First-principles data

Crystal; Theory; Remark; ΔE‡ from the separately adsorbed reactants [eV]
RuH(ad) + H(ad) → Ru(ad) + H₂(ad) on Ru(0001); r2SCAN+rVV10//rev-vdW-DF2; the same calculation in rev-vdW-DF2 missed its lab check; 0.65